| Crystal | Symmetry | Case | Theory | Remark | Result |
|---|---|---|---|---|---|
| w-AlN:Y with Y at 8.33% of cation sites | - | (0001) film at +1% biaxial strain, one quasi-random Al44Y4N48 cell | r2SCAN | not checked against measurements | κ$_⊥$ (static, perpendicular to c, fixed strain) 8.65; clamped static relative permittivity along the c axis 10.53 |
| Cl→Al substitution (Cl in place of Al) at the Σ3 (111)[1-10] symmetric tilt GB in CsCl-structure NiAl | - | one solute atom per 0.57 nm² | RPBE | not checked against measurements | change in ideal work of separation per segregant atom, Rice-Wang thermodynamic model, segregant at its most favourable site on either fracture surface (negative if embrittling) -4.26 eV |
| C$_6$H$_{15}$NO$_3$(aq) | - | singlet, protonated at alcohol O ×3; ligand, in any protonation state: triethanolamine | ωB97M-V/SMD//B3LYP-D4 with no outer waters | - | most negative donor-atom IAO charge -0.67 e; partial charge on the most positive H atom from intrinsic atomic orbital analysis 0.411 e |
| ThSi2-type YSi2 | I41/amd | r2SCAN structure | HSE06 + Boltzmann transport with a constant mean free path | the same calculation in r2SCAN missed its lab check | ordinary low-field Hall coefficient R$_H$ for B ∥ a at 295 K (negative for electrons) -0.481 ×10⁻¹⁰ m³/C; ordinary weak-field Hall coefficient at 295 K with the field along the c axis (negative for electron-like carriers) -5.15 ×10⁻¹⁰ m³/C; ordinary Hall coefficient R$_0$ in the weak-field limit at 295 K, averaged over directions (negative for electron-like carriers) -2.04 ×10⁻¹⁰ m³/C |
| bare Co(0001) | - | N atom (bonded to 3 Co of the surface) of reacted NF3 (split into N (on Co) and 3 × F (on Co)), coverage 1.19 per nm² | r2SCAN ΔSCF on r2SCAN+rVV10 geometries | its lab check passed, but had no case like this; other products may be lower | N 1s core-electron binding energy (CEBE) from E$_F$ on a scale anchored to one measured line 396.23 eV |
| Br atom transfer from adsorbed SiBr$_3$CH$_3$ to the Si-terminated (112) surface of tetragonal MoSi$_2$, leaving SiBr$_2$CH$_3$* | - | - | rev-vdW-DF2 | this method missed its lab check | E$_a$ from the adsorbed reactant 0.57 eV; energy of the activated complex relative to the reactant in the gas phase 0.03 eV |
| loss of one Cl atom from adsorbed AlH(CH$_3$)$_2$Cl to the surface, forming AlH(CH$_3$)$_2$* and Cl*, on Al-terminated Al$_3$Ti(110) | - | - | RPBE//rev-vdW-DF2 | this method puts whole depositions too far uphill | ΔE$_{rxn}$ (species adsorbed separately) -0.06 eV |
| bixbyite indium oxide | Ia-3 | vanadium dopant on an In site, on the In site with 6 O neighbours at a mean 2.19 Å, net spin 0 μB at charge +2 and 1 μB at charge +1 | DD-r2SCAN | such barriers missed their lab check, and real ones can be far lower | classical electron trapping barrier from configuration-coordinate potential energy curves, defect charge +2 before capture 0.04 eV; Marcus barrier for electron capture in charge state +2 0.07 eV |